formula; system; theory; remark; result
hydrogen diffusion toward the stepped Ir(211) surface from below; 1.4 H/nm², most stable site at 2.15–4.3 Å depth → most stable site at depth ≤ 2.15 Å; BEEF-vdW on rescaled rev-vdW-DF2 geometries; -; overall activation barrier E_a (not ZPE-corrected) 0.33 eV
amorphous SiO2 with 4.1 OH per nm²; "etch step (*O)SiF3 + SF4(g) → *OSF3 + SiF4(g) (SF4 breaking the last Si-O back bond; once the site has reacted with 2 HF), at the Si that starts bonded to F at 1.56, F at 1.57, F at 1.57 and O at 1.60 Å, whose 1.60 Å bond breaks, 1.45 nm² cell"; RPBE//r2SCAN+rVV10; "r2SCAN+rVV10 missed its lab check on barriers; a better way to the gas may need less; one patch of a glass that a learned potential made; one site of one small amorphous model; the surface is metastable, as it has a lower form"; overall energy barrier (largest increase from any state to a subsequent one, including desorption) 1.09 eV